First-principles data

Formula & Case & Theory & Remark & EB of occupied level 9 (numbered from the HOMO, degenerate levels grouped) [eV] & EB of occupied level 10 (numbered from the HOMO, degenerate levels grouped) [eV] & EB of occupied level 11 (numbered from the HOMO, degenerate levels grouped) [eV] & EB of occupied level 12 (numbered from the HOMO, degenerate levels grouped) [eV] & EB of occupied level 13 (numbered from the HOMO, degenerate levels grouped) [eV] \\
\hline
gaseous C2HF3 & name: trifluoroethylene & G0W0@ωB97X-D3(BJ)//ωB97X-D3(BJ) & not checked against measurements & 20.4 & 22.1 & 26.0 & 38.8 & 40.5 \\